DFT results

- orthorhombic TiSe₅ (Cmcm), at 600 K: r²SCAN+rVV10 (remark: metallic, and in good metals electrons carry most of the heat; the lattice part leaves out scattering by electrons, so may be too high) a-axis κph within one 100 nm crystallite 3.1 W/(m·K), intragranular κ_lat along the b axis (grain size 100 nm) 0.32 W/(m·K), lattice thermal conductivity κL of an individual 100 nm crystallite along the c axis 1.3 W/(m·K)